DFT results

Within HSE06, a (100) slab of Pd2GdSi [Pnma] (11.0-Å-thick slab) is found to have an electronic DOS in a window of about ±0.2 eV centered on the Fermi energy of 0.420 states/eV per atom, a spin polarisation of the electronic states near the Fermi level of -6.57 % and a largest local magnetic moment (spin contribution) of 7.144 μB.

Within HSE06, a two-dimensional structure of BiSb2GaSe6 [Cm] (number of layers: 1) is found to have a computed direct band gap of 1.296 eV.